Simulation summary

La₄Ac₂B₂N₇ (space group C2/m) by r2SCAN+rVV10 → spin polarisation of the current, negative for the minority spin 0.0 %, root-mean-square Fermi velocity 4.10 10⁵ m/s, lowest plasma frequency of any direction 0.50 eV, resistivity times mean free path 105.4 10⁻¹⁶ Ω m², resistivity times mean free path, along the best axis 42.8 10⁻¹⁶ Ω m², resistivity times mean free path, along the worst axis 678.5 10⁻¹⁶ Ω m²
CsRuPt3P2 (space group P4/nmm) by r²SCAN → spin polarisation of the current, negative for the minority spin 0.0 %, lowest plasma frequency of any direction 0.27 eV, highest plasma frequency of any direction 3.81 eV, resistivity times mean free path 26.1 10⁻¹⁶ Ω m², resistivity times mean free path, along the best axis 17.5 10⁻¹⁶ Ω m², root-mean-square Fermi velocity 4.65 10⁵ m/s
Ti2CSb2 (space group P-3m1) by r2SCAN+rVV10 → spin polarisation of the current, negative for the minority spin 0.0 %, root-mean-square Fermi velocity 6.67 10⁵ m/s, lowest plasma frequency of any direction 1.12 eV, resistivity times mean free path 14.8 10⁻¹⁶ Ω m², resistivity times mean free path, along the best axis 10.2 10⁻¹⁶ Ω m², resistivity times mean free path, along the worst axis 166.8 10⁻¹⁶ Ω m²
NbIr2B2 (space group Cc) by r²SCAN → spin polarisation of the current, negative for the minority spin 0.0 %, lowest plasma frequency of any direction 1.88 eV, highest plasma frequency of any direction 2.91 eV, resistivity times mean free path 23.8 10⁻¹⁶ Ω m², resistivity times mean free path, along the best axis 17.8 10⁻¹⁶ Ω m², resistivity times mean free path, along the worst axis 40.4 10⁻¹⁶ Ω m²
Lu₂IrSiTe (space group P6₃/mmc) by r²SCAN → spin polarisation of the current, negative for the minority spin 0.0 %, lowest plasma frequency of any direction 1.03 eV, highest plasma frequency of any direction 4.03 eV, resistivity times mean free path 20.6 10⁻¹⁶ Ω m², resistivity times mean free path, along the best axis 14.2 10⁻¹⁶ Ω m², resistivity times mean free path, along the worst axis 181.5 10⁻¹⁶ Ω m²
MgCoGe (space group Pnma) by r²SCAN → spin polarisation of the current, negative for the minority spin 0.0 %, lowest plasma frequency of any direction 2.79 eV, highest plasma frequency of any direction 4.22 eV, resistivity times mean free path 15.3 10⁻¹⁶ Ω m², resistivity times mean free path, along the best axis 10.0 10⁻¹⁶ Ω m², resistivity times mean free path, along the worst axis 21.7 10⁻¹⁶ Ω m²
LaCu₃SbS₂ (space group Ama2) by r²SCAN → spin polarisation of the current, negative for the minority spin 0.0 %, lowest plasma frequency of any direction 0.89 eV, highest plasma frequency of any direction 3.90 eV, resistivity times mean free path 54.1 10⁻¹⁶ Ω m², resistivity times mean free path, along the best axis 25.8 10⁻¹⁶ Ω m², resistivity times mean free path, along the worst axis 263.4 10⁻¹⁶ Ω m²
ZrTe₃ (space group P2₁/m) by r2SCAN+rVV10 → spin polarisation of the current, negative for the minority spin 0.0 %, root-mean-square Fermi velocity 6.33 10⁵ m/s, lowest plasma frequency of any direction 0.73 eV, resistivity times mean free path 32.8 10⁻¹⁶ Ω m², resistivity times mean free path, along the best axis 15.2 10⁻¹⁶ Ω m², resistivity times mean free path, along the worst axis 338.9 10⁻¹⁶ Ω m²
Li₁₃Pb₃ (space group R3̄m) by r²SCAN → spin polarisation of the current, negative for the minority spin 0.0 %, lowest plasma frequency of any direction 2.61 eV, highest plasma frequency of any direction 3.42 eV, resistivity times mean free path 27.3 10⁻¹⁶ Ω m², resistivity times mean free path, along the best axis 24.2 10⁻¹⁶ Ω m², resistivity times mean free path, along the worst axis 37.0 10⁻¹⁶ Ω m²
Sr₃N (space group P6₃/mcm) by r²SCAN → spin polarisation of the current, negative for the minority spin 0.0 %, lowest plasma frequency of any direction 2.62 eV, highest plasma frequency in r2SCAN 3.18 eV, resistivity times mean free path 27.8 10⁻¹⁶ Ω m², resistivity times mean free path, along the best axis 21.3 10⁻¹⁶ Ω m², resistivity times mean free path, along the worst axis 32.7 10⁻¹⁶ Ω m²
TaNb₂Te₄ (space group P2₁/m) by r2SCAN+rVV10 → spin polarisation of the current, negative for the minority spin 0.0 %, root-mean-square Fermi velocity 2.51 10⁵ m/s, lowest plasma frequency of any direction 0.54 eV, resistivity times mean free path 44.6 10⁻¹⁶ Ω m², resistivity times mean free path, along the best axis 16.9 10⁻¹⁶ Ω m², resistivity times mean free path, along the worst axis 347.3 10⁻¹⁶ Ω m²
La₂C₂I (space group C2/c) by r²SCAN → spin polarisation of the current, negative for the minority spin 0.0 %, lowest plasma frequency of any direction 0.71 eV, highest plasma frequency of any direction 4.48 eV, resistivity times mean free path 24.4 10⁻¹⁶ Ω m², resistivity times mean free path, along the best axis 14.6 10⁻¹⁶ Ω m², resistivity times mean free path, along the worst axis 313.4 10⁻¹⁶ Ω m²
Ta₂CSb₂ (space group P3̄m1) by r2SCAN+rVV10 → spin polarisation of the current, negative for the minority spin 0.0 %, root-mean-square Fermi velocity 7.16 10⁵ m/s, lowest plasma frequency of any direction 1.31 eV, resistivity times mean free path 13.9 10⁻¹⁶ Ω m², resistivity times mean free path, along the best axis 9.5 10⁻¹⁶ Ω m², resistivity times mean free path, along the worst axis 198.1 10⁻¹⁶ Ω m²
Ti3Mo3Al2 (space group R32) by r2SCAN+rVV10 → spin polarisation of the current, negative for the minority spin 5 %, Fermi velocity 2.13 10⁵ m/s, lowest plasma frequency of any direction 2.59 eV, resistivity times mean free path 15.9 10⁻¹⁶ Ω m², resistivity times mean free path, along the best axis 12.9 10⁻¹⁶ Ω m², resistivity times mean free path, along the worst axis 17.9 10⁻¹⁶ Ω m²
TiAsTe (space group Immm) by r²SCAN → spin polarisation of the current, negative for the minority spin 0.0 %
YPt₂Si (space group Pnma) by PBE → spin polarisation of the current, negative for the minority spin 0.0 %
Ti₂NCl₂ MXene by r2SCAN+rVV10 → spin polarisation of the current, negative for the minority spin 0.0 %, root-mean-square Fermi velocity 5.01 10⁵ m/s, lowest plasma frequency of any direction 0.40 eV, resistivity times mean free path 19.5 10⁻¹⁶ Ω m², resistivity times mean free path, along the best axis 13.1 10⁻¹⁶ Ω m², highest plasma frequency of any direction 4.37 eV
Zr3Ga (space group Pm-3m) by r²SCAN → spin polarisation of the current, negative for the minority spin 0.0 %, lowest plasma frequency of any direction 4.05 eV, highest plasma frequency of any direction 4.05 eV, resistivity times mean free path 14.0 10⁻¹⁶ Ω m², resistivity times mean free path, along the best axis 14.0 10⁻¹⁶ Ω m², resistivity times mean free path, along the worst axis 14.0 10⁻¹⁶ Ω m²
mitrofanovite Pt₃Te₄ (space group R3̄m) by r2SCAN+rVV10 → spin polarisation of the current, negative for the minority spin 0.0 %, root-mean-square Fermi velocity 7.77 10⁵ m/s, lowest plasma frequency of any direction 3.06 eV, resistivity times mean free path 19.8 10⁻¹⁶ Ω m², resistivity times mean free path, along the best axis 15.8 10⁻¹⁶ Ω m², resistivity times mean free path, along the worst axis 40.7 10⁻¹⁶ Ω m²
KBaBi₂O₆ (space group Fm3̄m) by r²SCAN → spin polarisation of the current, negative for the minority spin 0.0 %, lowest plasma frequency of any direction 3.93 eV, highest plasma frequency of any direction 3.93 eV, resistivity times mean free path 36.8 10⁻¹⁶ Ω m², resistivity times mean free path, along the best axis 36.8 10⁻¹⁶ Ω m², resistivity times mean free path, along the worst axis 36.8 10⁻¹⁶ Ω m²
YCI (space group C2/m) by r2SCAN+rVV10 → spin polarisation of the current, negative for the minority spin 0.0 %
AuTe₂Br (space group Cmcm) by r²SCAN → spin polarisation of the current, negative for the minority spin 0.0 %, lowest plasma frequency of any direction 0.21 eV, highest plasma frequency in r2SCAN 2.02 eV, resistivity times mean free path 145.1 10⁻¹⁶ Ω m², resistivity times mean free path, along the best axis 87.2 10⁻¹⁶ Ω m², root-mean-square Fermi velocity 5.60 10⁵ m/s
ScNiSi3 (space group Cmmm) by r²SCAN → spin polarisation of the current, negative for the minority spin 0.0 %, lowest plasma frequency of any direction 2.58 eV, highest plasma frequency of any direction 4.86 eV, resistivity times mean free path 19.4 10⁻¹⁶ Ω m², resistivity times mean free path, along the best axis 14.7 10⁻¹⁶ Ω m², resistivity times mean free path, along the worst axis 47.6 10⁻¹⁶ Ω m²
Ca₃Rh₄Ge₄ (space group I4̄3m) by r²SCAN → spin polarisation of the current, negative for the minority spin 0.0 %